Computed values

InGaZnO4 (amorphous, low density, 5.53 g/cm³), O atom (of a hydroxyl; neighbours Ga at 1.87 Å (which has 3 O), In at 2.18 Å (5 O); H at 0.984 Å; 0.98 Å from the defect) at an O vacancy holding two H (charge +2; as one H on metal and a hydroxyl; the missing O was bonded to 3 In and 1 Ga; nearest metals Ga at 1.9 Å, In at 2.3 Å, In at 2.4 Å, In at 2.6 Å and In at 3.5 Å) by HSE06 ΔSCF on r²SCAN geometries (remark: a learned potential made the glass; includes a lasting rearrangement of the glass; without the cell's charged background, about 0.2 eV higher per unit of positive charge) => core-electron binding energy shift ΔCEBE of O 1s from the O mean in the defect-free film 1.42 eV
SiO2-on-silicon system with (001) substrate orientation, O atom (bonded to 2 Si at 1.60 Å with an angle of 152°; 3.9 Å from the defect's centre; 2.6 Å into the amorphous SiO2 from the interface) at an O vacancy (charge 0; 3.9 Å into the amorphous SiO2 from the interface) in a stack by r²SCAN ΔSCF on HSE06 geometries (remark: atoms' shifts narrowly missed their lab check; one small model of the interface) => O 1s binding energy shift relative to the average inside the defect-free amorphous SiO2 -0.36 eV